{"formula": "monoclinic Rh₄IrPtCu₆ intermetallic", "sg": "Cm, #8", "xc": "PET-OMAD-S (machine-learned potential)", "polycrystalline shear modulus in the Voigt-Reuss-Hill approximation [GPa]": 85.26, "Hill-averaged Young's modulus [GPa]": 226.1, "maximum zone-centre vibrational frequency of the computational cell [cm^-1]": 261.6, "Voigt-Reuss-Hill Poisson ratio ν_VRH": 0.326, "longitudinal wave velocity of the polycrystalline aggregate [km/s]": 5.071, "polycrystalline shear wave velocity [km/s]": 2.576}
{"formula": "rhombohedral Nb₂V₃Al intermetallic", "sg": "R-3m, #166", "xc": "PET-OMAD-S (machine-learned potential)", "polycrystalline shear modulus in the Voigt-Reuss-Hill approximation [GPa]": 58.15, "Hill-averaged Young's modulus [GPa]": 155.5, "elastic stiffness c11 [GPa]": 229.4, "elastic stiffness c12 [GPa]": 149.7, "elastic stiffness c13 [GPa]": 100.8, "elastic stiffness c33 [GPa]": 272.1}